{"formula": "CuAuAgZn4", "sg": "P2/m", "xc": "PET-OMat-S (machine-learned potential)", "remark": "doubtful", "energy relative to the composition-weighted average of Au2AgZn4 and Cu2AgZn4 in their R-3m forms [meV/atom]": 9.519}